acetylacetonate adsorbed on Rh(100), 1.82 nm² cell, acac: acetylacetonate
functional: optB88-vdW//rev-vdW-DF2
remark: not checked against measurements
adlayer formation energy per adsorbate at 0.6 nm⁻², from CH4(g), H2O(g) and H2(g): 3.60 eV
adlayer formation energy per adsorbate at 1.1 nm⁻², from CH4(g), H2O(g) and H2(g): 3.50 eV
adlayer formation energy per adsorbate at 1.7 nm⁻², from CH4(g), H2O(g) and H2(g): 3.50 eV
adlayer formation energy per adsorbate at 2.2 nm⁻², from CH4(g), H2O(g) and H2(g): 3.57 eV
adlayer formation energy per adsorbate at 2.8 nm⁻², from CH4(g), H2O(g) and H2(g): 3.89 eV
adlayer formation energy per adsorbate at 3.3 nm⁻², from CH4(g), H2O(g) and H2(g): 4.06 eV

adlayer of acac on Al-terminated Ni2Al3(10-11), 1.93 nm² cell, acac: acetylacetonate
functional: r2SCAN+rVV10//rev-vdW-DF2
remark: not checked against measurements; at best metastable in rev-vdW-DF2; a forced packing, past saturation
adlayer formation energy per adsorbate at 4.1 nm⁻², from CH4(g), H2O(g) and H2(g): 3.91 eV

an adlayer of atomic N on Al/Ru-terminated RuAl(110), 1.01 nm² cell
functional: RPBE//rev-vdW-DF2
remark: not checked against measurements; the surface itself rearranges
E_f per adsorbate at 11.8 nm⁻² (average, referenced to N2(g)): 0.35 eV

atomic silicon adsorbed as a layer on Ir(100), 1.19 nm² cell
functional: r2SCAN+rVV10//rev-vdW-DF2
mean reaction energy per adsorbate for forming the adlayer from SiH4(g) and H2(g), at 0.8 nm⁻²: -2.67 eV
mean reaction energy per adsorbate for forming the adlayer from SiH4(g) and H2(g), at 2.5 nm⁻²: -2.70 eV
mean reaction energy per adsorbate for forming the adlayer from SiH4(g) and H2(g), at 5.0 nm⁻²: -2.58 eV
mean reaction energy per adsorbate for forming the adlayer from SiH4(g) and H2(g), at 6.7 nm⁻²: -2.50 eV
mean reaction energy per adsorbate for forming the adlayer from SiH4(g) and H2(g), at 10.1 nm⁻²: -1.77 eV
mean reaction energy per adsorbate for forming the adlayer from SiH4(g) and H2(g), at 16.8 nm⁻²: -1.17 eV

adlayer of dmap on Al/Cu-terminated η2-CuAl(001) (axes b < c < a), 1.23 nm² cell, dmap: 1-dimethylamino-2-propoxide
functional: rev-vdW-DF2
remark: not checked against measurements
E_form per adsorbate (average), coverage 0.8 nm⁻², gas-phase references CH4, H2O, NH3 and H2: 2.23 eV
E_form per adsorbate (average), coverage 1.6 nm⁻², gas-phase references CH4, H2O, NH3 and H2: 2.22 eV
E_form per adsorbate (average), coverage 2.4 nm⁻², gas-phase references CH4, H2O, NH3 and H2: 2.31 eV
E_form per adsorbate (average), coverage 3.2 nm⁻², gas-phase references CH4, H2O, NH3 and H2: 2.73 eV

adsorbate layer of CH on NiAl(100) with Al termination, 1.0 nm² cell
functional: RPBE//rev-vdW-DF2
remark: not checked against measurements; lies above a mixture of thinner and denser layers in rev-vdW-DF2
mean reaction energy per adsorbate for forming the adlayer from CH4(g) and H2(g), at 6.0 nm⁻²: 1.46 eV